When the initial uptake of bis(ethylcyclopentadienyl)ruthenium with no inhibitor on bare Ru(0001) versus 4H-SiC(0001), with one OH on each top Si atom (precursor at 10 Pa) is calculated with transition-state theory on optB88-vdW//r2SCAN+rVV10 (no better than guessing on published processes) (remark: r2SCAN+rVV10 missed its lab check on sticking probabilities; first steps on ideal surfaces, not a film's selectivity; this approach missed its lab check on selectivity; uptake on Ru(0001) may be too high; uptake on hydroxylated SiC may be too high), the orders of magnitude in uptake-rate ratio, Ru(0001) over hydroxylated SiC, at 150 °C is 26.8, the orders of magnitude in uptake-rate ratio, Ru(0001) over hydroxylated SiC, at 250 °C is 22.9 and the orders of magnitude in uptake-rate ratio, Ru(0001) over hydroxylated SiC, at 350 °C is 20.2.